Relaxed structures from a DFT study of the etch step (*Ge)(*GeH)GeCl2 + HCl(g) → (*Ge)GeCl3 + *GeH2 (HCl breaking the Ge-Ge chain bond; once the site has reacted with 1 HCl) on Ge(110), with one H on each top Ge atom

They can include metastable forms, forms that only their symmetry keeps from distorting, and reference structures, such as a clean host or a free molecule. Many lattices were held, and may come from another functional. Learned potentials proposed many of the starting structures, and made any amorphous part.

A slab (2 Cl, 60 Ge and 24 H atoms), relaxed in r2SCAN+rVV10 with the first 24 atoms held:
86
Lattice="11.9997 0 0 0 11.3135 0 0 0 27.5" pbc="T T F"
H 2 0.518 6
H 6 0.518 6
H 10 0.518 6
H 0 3.724 6
H 4 3.724 6
H 8 3.724 6
H 2 6.175 6
H 6 6.175 6
H 10 6.175 6
H 0 9.381 6
H 4 9.381 6
H 8 9.381 6
Ge 2 1.414 7.253
Ge 6 1.414 7.253
Ge 10 1.414 7.253
Ge 0 2.828 7.253
Ge 4 2.828 7.253
Ge 8 2.828 7.253
Ge 2 7.071 7.253
Ge 6 7.071 7.253
Ge 10 7.071 7.253
Ge 0 8.485 7.253
Ge 4 8.485 7.253
Ge 8 8.485 7.253
Ge 2.014 0.006 9.232
Ge 7.987 4.234 9.231
Ge 11.996 4.242 9.225
Ge 2.004 5.647 9.229
Ge 5.993 5.659 9.238
Ge 9.991 5.659 9.235
Ge 0.02 9.915 9.221
Ge 4.008 9.906 9.244
Ge 7.987 9.909 9.234
Ge 10 11.294 9.221
Ge 6.002 0.019 9.284
Ge 4.005 4.225 9.254
Ge 2.003 1.383 11.25
Ge 9.997 1.377 11.215
Ge 8.012 2.806 11.217
Ge 11.992 2.792 11.189
Ge 2.008 7.069 11.212
Ge 5.983 7.085 11.224
Ge 10.013 7.16 11.167
Ge 0.027 8.521 11.215
Ge 3.987 8.503 11.248
Ge 7.977 8.519 11.24
Ge 4.001 2.797 11.258
Ge 5.997 1.385 11.366
Ge 11.985 4.272 13.107
Ge 8.12 4.367 13.07
Ge 10.074 5.777 13.13
Ge 4.041 4.206 13.246
Ge 2.012 5.601 13.161
Ge 6.043 5.628 13.175
Ge 11.988 9.889 13.25
Ge 9.983 11.308 13.239
Ge 3.941 9.814 13.333
Ge 7.994 9.869 13.302
Ge 1.98 11.312 13.28
Ge 5.947 11.22 13.413
H 6.808 2.369 14.788
Ge 11.942 2.932 15.1
Ge 8.18 3.058 15.068
Ge 1.869 1.5 15.208
Ge 10.008 1.489 15.164
Ge 1.942 6.935 15.162
Ge 6.032 6.97 15.183
Ge 10.025 7.061 15.198
Ge 3.966 8.234 15.222
Ge 0.026 8.434 15.211
Ge 3.891 2.868 15.307
Ge 8 8.399 15.25
Ge 5.526 1.055 15.645
H 8.012 3.901 16.344
H 11.929 3.84 16.352
H 1.876 6.007 16.399
H 6.055 6.028 16.412
H 10.052 6.07 16.387
H 1.623 0.666 16.476
H 10.029 0.669 16.468
H 3.855 3.799 16.533
H 0.084 9.319 16.478
H 7.979 9.286 16.516
H 3.926 8.907 16.593
Cl 4.199 11.237 17.03
Cl 7.132 0.992 17.166

A slab (3 Cl, 60 Ge and 25 H atoms), relaxed in r2SCAN+rVV10 with the first 24 atoms held:
88
Lattice="11.9997 0 0 0 11.3135 0 0 0 27.5" pbc="T T F"
H 2 0.518 6
H 6 0.518 6
H 10 0.518 6
H 0 3.724 6
H 4 3.724 6
H 8 3.724 6
H 2 6.175 6
H 6 6.175 6
H 10 6.175 6
H 0 9.381 6
H 4 9.381 6
H 8 9.381 6
Ge 2 1.414 7.253
Ge 6 1.414 7.253
Ge 10 1.414 7.253
Ge 0 2.828 7.253
Ge 4 2.828 7.253
Ge 8 2.828 7.253
Ge 2 7.071 7.253
Ge 6 7.071 7.253
Ge 10 7.071 7.253
Ge 0 8.485 7.253
Ge 4 8.485 7.253
Ge 8 8.485 7.253
Ge 3.998 4.273 9.2
Ge 11.985 4.256 9.242
Ge 1.994 5.661 9.234
Ge 6.018 5.663 9.244
Ge 0.006 9.879 9.246
Ge 4.004 9.892 9.232
Ge 2 11.301 9.225
Ge 6.009 11.296 9.226
Ge 10.007 11.308 9.244
Ge 7.998 4.23 9.252
Ge 9.97 5.678 9.258
Ge 8.008 9.892 9.254
Ge 2.004 1.401 11.208
Ge 5.976 1.414 11.199
Ge 10.003 1.406 11.24
Ge 0.005 2.821 11.22
Ge 4.002 2.843 11.151
Ge 0.006 8.431 11.23
Ge 4.026 8.451 11.209
Ge 7.997 2.813 11.255
Ge 2.038 7.022 11.262
Ge 6.03 7.049 11.27
Ge 9.967 7.09 11.277
Ge 7.959 8.579 11.332
Ge 1.928 11.218 13.146
Ge 4.131 4.113 13.23
Ge 0.075 4.219 13.224
Ge 11.935 9.833 13.21
Ge 3.951 9.861 13.186
Ge 10.002 0.028 13.263
Ge 5.736 0.222 13.326
Ge 8.069 4.193 13.288
Ge 2.099 5.566 13.257
Ge 6.066 5.623 13.279
Ge 10.048 5.634 13.25
Ge 7.872 10.1 13.352
Ge 4.461 2.103 14.671
Ge 2.199 1.28 15.113
Ge 10.283 1.422 15.247
Ge 0.283 2.791 15.188
Ge 2.02 7.032 15.205
Ge 5.99 7.092 15.244
Ge 10.008 7.086 15.215
Ge 0.025 8.438 15.209
Ge 3.976 8.466 15.186
Ge 7.994 8.484 15.192
Ge 8.333 2.857 15.328
H 7.152 1.89 15.51
H 5.118 2.512 16.019
H 2.157 0.38 16.37
H 3.918 9.392 16.421
H 10.28 0.487 16.475
H 0.319 3.679 16.455
H 8.356 3.815 16.534
H 2.031 6.161 16.485
H 6.005 6.203 16.509
H 9.935 6.212 16.489
H 8.042 9.33 16.522
H 0.061 9.351 16.457
Ge 6.474 10.688 17.337
H 4.556 1.862 17.539
Cl 8.075 0.379 18.493
Cl 4.411 1.128 18.597
Cl 5.964 9.045 18.734

A slab (3 Cl, 60 Ge and 25 H atoms), relaxed in r2SCAN+rVV10 with the first 24 atoms held:
88
Lattice="11.9997 0 0 0 11.3135 0 0 0 27.5" pbc="T T F"
H 2 0.518 6
H 6 0.518 6
H 10 0.518 6
H 0 3.724 6
H 4 3.724 6
H 8 3.724 6
H 2 6.175 6
H 6 6.175 6
H 10 6.175 6
H 0 9.381 6
H 4 9.381 6
H 8 9.381 6
Ge 2 1.414 7.253
Ge 6 1.414 7.253
Ge 10 1.414 7.253
Ge 0 2.828 7.253
Ge 4 2.828 7.253
Ge 8 2.828 7.253
Ge 2 7.071 7.253
Ge 6 7.071 7.253
Ge 10 7.071 7.253
Ge 0 8.485 7.253
Ge 4 8.485 7.253
Ge 8 8.485 7.253
Ge 1.997 -0.001 9.236
Ge 0.003 4.246 9.233
Ge 7.992 4.241 9.23
Ge 2.016 5.656 9.237
Ge 5.995 5.66 9.244
Ge 9.993 5.654 9.233
Ge 3.995 9.901 9.239
Ge 7.999 9.902 9.237
Ge 11.998 9.898 9.234
Ge 9.999 11.311 9.233
Ge 4.009 4.227 9.251
Ge 5.995 11.305 9.252
Ge 1.999 1.4 11.232
Ge 9.991 1.399 11.228
Ge 7.998 2.834 11.222
Ge 11.994 2.811 11.207
Ge 1.999 7.07 11.234
Ge 10 7.06 11.231
Ge 0 8.48 11.224
Ge 4.014 8.495 11.235
Ge 7.989 8.472 11.216
Ge 6.002 1.408 11.287
Ge 3.995 2.825 11.264
Ge 5.993 7.048 11.268
Ge 1.971 0.01 13.243
Ge 7.973 4.226 13.227
Ge 11.982 4.236 13.173
Ge 1.986 5.629 13.198
Ge 9.983 5.628 13.206
Ge 0.009 9.858 13.236
Ge 6.041 11.147 13.202
Ge 10.041 11.306 13.23
Ge 3.982 4.222 13.272
Ge 5.977 5.663 13.295
Ge 8.084 9.83 13.268
Ge 3.945 9.875 13.299
H 6.969 1.453 14.444
Ge 7.94 2.581 15.029
Ge 1.915 1.424 15.228
Ge 10.039 1.407 15.216
Ge 11.971 2.855 15.158
Ge 1.957 7.009 15.189
Ge 10.007 7.01 15.2
Ge 11.984 8.422 15.213
H 5.117 1.928 15.254
Ge 3.883 2.821 15.275
Ge 5.983 7.106 15.297
Ge 3.927 8.42 15.251
Ge 8.037 8.419 15.251
H 7.29 3.153 16.293
H 10.14 0.494 16.448
H 11.957 3.77 16.403
H 1.944 6.088 16.431
H 10.03 6.075 16.431
H 8.199 9.373 16.447
H 1.808 0.503 16.454
H 3.925 3.723 16.508
H 5.984 6.162 16.518
H 3.721 9.346 16.464
H 11.986 9.323 16.469
Ge 5.867 10.846 16.908
Cl 7.635 0.613 17.778
Cl 4.252 0.676 17.966
Cl 5.929 9.042 18.264

A slab (3 Cl, 60 Ge and 25 H atoms), relaxed in r2SCAN+rVV10 with the first 24 atoms held:
88
Lattice="11.9997 0 0 0 11.3135 0 0 0 27.5" pbc="T T F"
H 2 0.518 6
H 6 0.518 6
H 10 0.518 6
H 0 3.724 6
H 4 3.724 6
H 8 3.724 6
H 2 6.175 6
H 6 6.175 6
H 10 6.175 6
H 0 9.381 6
H 4 9.381 6
H 8 9.381 6
Ge 2 1.414 7.253
Ge 6 1.414 7.253
Ge 10 1.414 7.253
Ge 0 2.828 7.253
Ge 4 2.828 7.253
Ge 8 2.828 7.253
Ge 2 7.071 7.253
Ge 6 7.071 7.253
Ge 10 7.071 7.253
Ge 0 8.485 7.253
Ge 4 8.485 7.253
Ge 8 8.485 7.253
Ge 2.012 0.007 9.233
Ge 7.987 4.234 9.232
Ge 11.996 4.24 9.227
Ge 2.003 5.646 9.23
Ge 5.994 5.66 9.239
Ge 9.991 5.658 9.236
Ge 0.019 9.914 9.221
Ge 4.006 9.908 9.242
Ge 7.986 9.908 9.236
Ge 10 11.294 9.222
Ge 6.001 0.018 9.286
Ge 4.005 4.227 9.254
Ge 9.994 1.377 11.216
Ge 8.009 2.806 11.218
Ge 11.988 2.794 11.194
Ge 2.008 7.068 11.213
Ge 5.982 7.085 11.225
Ge 10.013 7.16 11.168
Ge 0.027 8.521 11.216
Ge 3.986 8.502 11.243
Ge 7.976 8.518 11.243
Ge 1.999 1.384 11.252
Ge 3.998 2.798 11.258
Ge 5.993 1.386 11.366
Ge 11.983 4.275 13.111
Ge 8.114 4.37 13.07
Ge 10.07 5.777 13.133
Ge 4.038 4.207 13.246
Ge 2.01 5.603 13.165
Ge 6.039 5.632 13.18
Ge 9.982 11.307 13.239
Ge 3.933 9.809 13.326
Ge 7.994 9.867 13.306
Ge 11.986 9.885 13.252
Ge 1.975 11.31 13.28
Ge 5.94 11.212 13.406
H 6.813 2.353 14.789
Ge 11.941 2.932 15.102
Ge 8.179 3.057 15.064
Ge 1.865 1.496 15.208
Ge 10.009 1.489 15.16
Ge 1.938 6.936 15.17
Ge 6.024 6.968 15.192
Ge 10.018 7.056 15.203
Ge 3.961 8.238 15.22
Ge 0.018 8.429 15.213
Ge 3.873 2.884 15.312
Ge 7.994 8.398 15.254
Ge 5.504 1.061 15.633
H 8.004 3.889 16.345
H 11.929 3.836 16.358
H 1.875 6.007 16.406
H 6.046 6.024 16.416
H 10.045 6.063 16.39
H 1.62 0.66 16.474
H 10.029 0.668 16.464
H 3.83 3.813 16.536
H 0.076 9.318 16.478
H 7.978 9.287 16.518
H 3.925 8.943 16.575
Cl 4.2 11.262 17.057
Cl 7.143 0.962 17.163
H 6.427 2.797 18.34
Cl 6.026 3.935 18.806

A slab (3 Cl, 60 Ge and 25 H atoms), relaxed in r2SCAN+rVV10 with the first 24 atoms held:
88
Lattice="11.9997 0 0 0 11.3135 0 0 0 27.5" pbc="T T F"
H 2 0.518 6
H 6 0.518 6
H 10 0.518 6
H 0 3.724 6
H 4 3.724 6
H 8 3.724 6
H 2 6.175 6
H 6 6.175 6
H 10 6.175 6
H 0 9.381 6
H 4 9.381 6
H 8 9.381 6
Ge 2 1.414 7.253
Ge 6 1.414 7.253
Ge 10 1.414 7.253
Ge 0 2.828 7.253
Ge 4 2.828 7.253
Ge 8 2.828 7.253
Ge 2 7.071 7.253
Ge 6 7.071 7.253
Ge 10 7.071 7.253
Ge 0 8.485 7.253
Ge 4 8.485 7.253
Ge 8 8.485 7.253
Ge 2.009 0.003 9.229
Ge 7.989 4.229 9.233
Ge 11.994 4.24 9.226
Ge 2.003 5.641 9.228
Ge 5.999 5.657 9.236
Ge 9.99 5.659 9.237
Ge 0.016 9.912 9.223
Ge 4.004 9.907 9.239
Ge 7.989 9.908 9.24
Ge 10 11.298 9.226
Ge 6.001 0.014 9.284
Ge 4.009 4.226 9.252
Ge 1.999 1.379 11.243
Ge 9.995 1.377 11.225
Ge 8.009 2.805 11.223
Ge 11.992 2.793 11.191
Ge 2.006 7.059 11.21
Ge 5.986 7.079 11.225
Ge 10.01 7.156 11.172
Ge 0.025 8.517 11.219
Ge 3.986 8.486 11.224
Ge 3.999 2.791 11.252
Ge 7.975 8.52 11.251
Ge 5.995 1.379 11.367
Ge 11.997 4.274 13.108
Ge 8.112 4.365 13.08
Ge 10.073 5.766 13.132
Ge 4.044 4.196 13.242
Ge 2.021 5.604 13.169
Ge 6.035 5.629 13.182
Ge 3.924 9.788 13.297
Ge 7.992 9.864 13.321
Ge 11.984 9.881 13.256
Ge 1.978 11.301 13.267
Ge 9.984 11.307 13.252
Ge 5.923 11.186 13.394
H 6.876 2.196 14.648
Ge 8.156 3.005 15.046
Ge 11.974 2.933 15.098
Ge 1.894 1.488 15.194
Ge 10.038 1.497 15.171
Ge 1.945 6.938 15.178
Ge 6.019 6.967 15.196
Ge 10.023 7.044 15.2
Ge 3.964 8.25 15.214
Ge 0.019 8.425 15.218
Ge 3.914 2.862 15.306
Ge 7.999 8.382 15.263
Ge 5.532 1.022 15.626
H 7.821 3.769 16.337
H 11.979 3.834 16.355
H 1.892 6.006 16.412
H 6.028 6.023 16.423
H 10.051 6.049 16.386
H 1.641 0.642 16.453
H 10.073 0.682 16.477
H 3.867 3.793 16.527
H 3.936 9.005 16.543
H 0.067 9.31 16.486
H 7.992 9.254 16.536
Cl 7.203 0.822 17.057
Cl 4.203 11.302 17.15
H 4.661 1.735 18.649
Cl 4.864 2.857 19.258

A slab (3 Cl, 60 Ge and 25 H atoms), relaxed in r2SCAN+rVV10 with the first 24 atoms held:
88
Lattice="11.9997 0 0 0 11.3135 0 0 0 27.5" pbc="T T F"
H 2 0.518 6
H 6 0.518 6
H 10 0.518 6
H 0 3.724 6
H 4 3.724 6
H 8 3.724 6
H 2 6.175 6
H 6 6.175 6
H 10 6.175 6
H 0 9.381 6
H 4 9.381 6
H 8 9.381 6
Ge 2 1.414 7.253
Ge 6 1.414 7.253
Ge 10 1.414 7.253
Ge 0 2.828 7.253
Ge 4 2.828 7.253
Ge 8 2.828 7.253
Ge 2 7.071 7.253
Ge 6 7.071 7.253
Ge 10 7.071 7.253
Ge 0 8.485 7.253
Ge 4 8.485 7.253
Ge 8 8.485 7.253
Ge 2.013 0.006 9.232
Ge 7.987 4.232 9.233
Ge 11.996 4.24 9.225
Ge 2.003 5.646 9.229
Ge 5.994 5.658 9.239
Ge 9.992 5.657 9.235
Ge 0.018 9.915 9.222
Ge 4.007 9.907 9.241
Ge 7.986 9.909 9.234
Ge 9.998 11.295 9.223
Ge 6.001 0.019 9.284
Ge 4.006 4.226 9.254
Ge 2.002 1.385 11.249
Ge 9.992 1.379 11.218
Ge 8.007 2.81 11.225
Ge 11.989 2.791 11.189
Ge 2.007 7.066 11.211
Ge 5.983 7.083 11.227
Ge 10.011 7.156 11.169
Ge 0.025 8.52 11.216
Ge 3.986 8.498 11.237
Ge 7.977 8.518 11.238
Ge 4.002 2.799 11.259
Ge 5.995 1.384 11.367
Ge 11.985 4.272 13.104
Ge 8.108 4.375 13.08
Ge 10.072 5.774 13.134
Ge 4.044 4.21 13.249
Ge 2.011 5.601 13.163
Ge 6.036 5.649 13.197
Ge 9.98 11.309 13.241
Ge 3.93 9.804 13.317
Ge 7.995 9.864 13.3
Ge 11.986 9.887 13.25
Ge 1.977 11.311 13.274
Ge 5.939 11.202 13.401
H 6.833 2.313 14.759
Ge 11.953 2.935 15.099
Ge 8.18 3.047 15.068
Ge 1.878 1.497 15.202
Ge 10.022 1.49 15.167
Ge 1.939 6.935 15.164
Ge 6.027 6.992 15.215
Ge 10.023 7.058 15.2
Ge 3.954 8.247 15.222
Ge 0.023 8.432 15.211
Ge 3.899 2.866 15.308
Ge 8.007 8.407 15.255
Ge 5.544 1.055 15.629
H 11.947 3.84 16.352
H 7.958 3.859 16.355
H 1.875 6.007 16.4
H 6.047 6.038 16.43
H 10.052 6.066 16.387
H 1.631 0.659 16.466
H 10.047 0.674 16.473
H 3.864 3.788 16.541
H 0.082 9.319 16.477
H 8.024 9.313 16.501
H 3.864 8.975 16.56
Cl 7.161 0.916 17.134
Cl 4.197 11.285 17.094
H 5.548 9.773 18.223
Cl 6.043 8.716 18.785

A slab (3 Cl, 60 Ge and 25 H atoms), relaxed in r2SCAN+rVV10 with the first 24 atoms held:
88
Lattice="11.9997 0 0 0 11.3135 0 0 0 27.5" pbc="T T F"
H 2 0.518 6
H 6 0.518 6
H 10 0.518 6
H 0 3.724 6
H 4 3.724 6
H 8 3.724 6
H 2 6.175 6
H 6 6.175 6
H 10 6.175 6
H 0 9.381 6
H 4 9.381 6
H 8 9.381 6
Ge 2 1.414 7.253
Ge 6 1.414 7.253
Ge 10 1.414 7.253
Ge 0 2.828 7.253
Ge 4 2.828 7.253
Ge 8 2.828 7.253
Ge 2 7.071 7.253
Ge 6 7.071 7.253
Ge 10 7.071 7.253
Ge 0 8.485 7.253
Ge 4 8.485 7.253
Ge 8 8.485 7.253
Ge 10.002 -0.001 9.234
Ge 4.008 4.237 9.231
Ge 11.997 4.242 9.233
Ge 2.006 5.653 9.233
Ge 6.002 5.658 9.244
Ge 9.986 5.652 9.234
Ge 0.002 9.899 9.234
Ge 4.001 9.902 9.236
Ge 8.005 9.901 9.238
Ge 2 11.311 9.232
Ge 7.989 4.225 9.254
Ge 6.003 11.305 9.258
Ge 2.009 1.398 11.227
Ge 9.998 1.401 11.229
Ge 0.005 2.81 11.207
Ge 4.002 2.83 11.225
Ge 1.997 7.06 11.231
Ge 10.006 7.066 11.229
Ge 0.001 8.481 11.223
Ge 4.009 8.474 11.215
Ge 7.99 8.485 11.224
Ge 5.999 1.399 11.311
Ge 8 2.822 11.27
Ge 6.005 7.048 11.265
Ge 10.023 0.007 13.235
Ge 0.011 4.234 13.176
Ge 4.011 4.234 13.219
Ge 2.005 5.632 13.207
Ge 10.011 5.633 13.195
Ge 11.992 9.863 13.234
Ge 5.978 11.125 13.226
Ge 1.961 11.31 13.233
Ge 8.013 4.228 13.272
Ge 6.014 5.663 13.289
Ge 3.917 9.834 13.267
Ge 8.068 9.851 13.286
H 5.042 1.529 14.534
Ge 4.029 2.628 15.047
Ge 1.951 1.418 15.213
Ge 10.06 1.417 15.219
Ge 0.009 2.846 15.157
Ge 1.989 7.014 15.201
Ge 10.051 7.004 15.192
Ge 0.015 8.429 15.212
Ge 3.96 8.42 15.244
Ge 8.077 8.408 15.244
Ge 8.143 2.887 15.316
Ge 6.013 7.104 15.29
H 6.835 2.108 15.458
H 4.583 3.282 16.309
H 1.857 0.51 16.45
H 10.18 0.491 16.441
H 0.018 3.76 16.404
H 1.972 6.085 16.438
H 10.064 6.089 16.437
H 8.274 9.349 16.448
H 3.799 9.382 16.434
H 8.289 3.855 16.502
H 6.008 6.165 16.514
H 0.01 9.326 16.47
Ge 6.17 10.904 16.854
Cl 4.415 0.69 17.703
Cl 7.781 0.655 17.977
Cl 6.039 9.089 18.186

A slab (3 Cl, 60 Ge and 25 H atoms), relaxed in r2SCAN+rVV10 with the first 24 atoms held:
88
Lattice="11.9997 0 0 0 11.3135 0 0 0 27.5" pbc="T T F"
H 2 0.518 6
H 6 0.518 6
H 10 0.518 6
H 0 3.724 6
H 4 3.724 6
H 8 3.724 6
H 2 6.175 6
H 6 6.175 6
H 10 6.175 6
H 0 9.381 6
H 4 9.381 6
H 8 9.381 6
Ge 2 1.414 7.253
Ge 6 1.414 7.253
Ge 10 1.414 7.253
Ge 0 2.828 7.253
Ge 4 2.828 7.253
Ge 8 2.828 7.253
Ge 2 7.071 7.253
Ge 6 7.071 7.253
Ge 10 7.071 7.253
Ge 0 8.485 7.253
Ge 4 8.485 7.253
Ge 8 8.485 7.253
Ge 10.003 -0.001 9.236
Ge 4.006 4.241 9.229
Ge 11.995 4.244 9.234
Ge 2.004 5.653 9.233
Ge 6.004 5.659 9.245
Ge 9.984 5.656 9.237
Ge 0.002 9.898 9.235
Ge 4.001 9.9 9.237
Ge 8.006 9.9 9.24
Ge 2.001 11.31 9.233
Ge 7.991 4.227 9.253
Ge 6.004 11.303 9.251
Ge 2.008 1.399 11.228
Ge 10 1.401 11.232
Ge 0.005 2.811 11.209
Ge 3.999 2.836 11.223
Ge 1.999 7.055 11.234
Ge 10.002 7.067 11.236
Ge 0.001 8.477 11.225
Ge 4.011 8.467 11.214
Ge 7.987 8.495 11.235
Ge 5.996 1.41 11.284
Ge 8.004 2.825 11.267
Ge 6.009 7.046 11.27
Ge 10.029 0.012 13.243
Ge 0.016 4.229 13.182
Ge 4.023 4.226 13.23
Ge 2.011 5.626 13.214
Ge 10.014 5.627 13.201
Ge 11.99 9.859 13.235
Ge 5.957 11.139 13.188
Ge 1.957 11.307 13.231
Ge 8.016 4.221 13.278
Ge 6.02 5.662 13.297
Ge 3.912 9.828 13.265
Ge 8.058 9.873 13.299
H 5.034 1.46 14.449
Ge 4.064 2.581 15.03
Ge 1.968 1.405 15.221
Ge 10.083 1.416 15.232
Ge 0.031 2.844 15.167
Ge 1.992 7.016 15.204
Ge 10.042 7.009 15.19
Ge 0.012 8.426 15.214
Ge 8.069 8.417 15.249
H 6.869 1.977 15.343
Ge 8.132 2.84 15.299
Ge 6.012 7.106 15.297
Ge 3.963 8.425 15.252
H 4.704 3.158 16.289
H 0.037 3.76 16.411
H 1.973 6.087 16.441
H 10.05 6.092 16.434
H 3.801 9.386 16.443
H 1.876 0.49 16.452
H 10.189 0.487 16.453
H 8.161 3.772 16.519
H 6.008 6.163 16.518
H 0.008 9.328 16.469
H 8.271 9.343 16.463
Ge 6.135 10.842 16.922
Cl 4.386 0.637 17.794
Cl 7.771 0.633 17.991
Cl 6.046 9.028 18.264

A slab (3 Cl, 60 Ge and 25 H atoms), relaxed in r2SCAN+rVV10 with the first 24 atoms held:
88
Lattice="11.9997 0 0 0 11.3135 0 0 0 27.5" pbc="T T F"
H 2 0.518 6
H 6 0.518 6
H 10 0.518 6
H 0 3.724 6
H 4 3.724 6
H 8 3.724 6
H 2 6.175 6
H 6 6.175 6
H 10 6.175 6
H 0 9.381 6
H 4 9.381 6
H 8 9.381 6
Ge 2 1.414 7.253
Ge 6 1.414 7.253
Ge 10 1.414 7.253
Ge 0 2.828 7.253
Ge 4 2.828 7.253
Ge 8 2.828 7.253
Ge 2 7.071 7.253
Ge 6 7.071 7.253
Ge 10 7.071 7.253
Ge 0 8.485 7.253
Ge 4 8.485 7.253
Ge 8 8.485 7.253
Ge 0 4.241 9.229
Ge 4.014 4.225 9.241
Ge 7.986 4.224 9.241
Ge 2.014 5.656 9.233
Ge 6.001 5.662 9.238
Ge 9.986 5.657 9.234
Ge 0 9.923 9.207
Ge 4.016 9.904 9.25
Ge 2.011 11.299 9.22
Ge 9.989 11.298 9.219
Ge 6.001 0.017 9.308
Ge 7.984 9.903 9.251
Ge 2.009 1.354 11.229
Ge 9.993 1.353 11.228
Ge 0.001 2.758 11.172
Ge 3.991 2.782 11.226
Ge 8.01 2.78 11.225
Ge 1.998 7.144 11.175
Ge 6 7.077 11.236
Ge 10.001 7.143 11.179
Ge -0.001 8.538 11.196
Ge 4.026 8.531 11.276
Ge 7.973 8.53 11.279
Ge 6 1.378 11.433
Ge 0.003 4.249 13.067
Ge 3.926 4.292 13.109
Ge 8.078 4.291 13.107
Ge 1.947 5.69 13.091
Ge 10.056 5.687 13.093
Ge 6.002 5.579 13.156
Ge 0 9.876 13.24
Ge 1.997 11.292 13.267
Ge 10.003 11.291 13.266
Ge 3.979 9.836 13.4
Ge 8.021 9.835 13.402
Ge 6 11.242 13.577
Ge 0 2.935 15.071
Ge 1.931 6.945 15.149
Ge 1.894 1.485 15.17
Ge 10.107 1.484 15.167
H 5.012 2.288 15.18
H 6.977 2.278 15.175
Ge 3.69 3.067 15.163
Ge 8.306 3.063 15.162
Ge 6.003 6.876 15.177
Ge 10.075 6.941 15.15
Ge 3.977 8.211 15.243
Ge 8.029 8.207 15.245
Ge 0.002 8.413 15.189
Ge 6 0.852 16.27
H 0 3.843 16.322
H 3.625 4.005 16.366
H 8.368 4.004 16.372
H 6 5.917 16.391
H 1.844 5.977 16.351
H 10.162 5.974 16.353
H 1.76 0.692 16.478
H 10.249 0.693 16.475
H 0.002 9.291 16.463
H 3.945 8.904 16.606
H 8.061 8.895 16.61
Cl 4.286 11.21 17.248
Cl 7.721 11.21 17.23
Cl 6.008 2.592 17.68
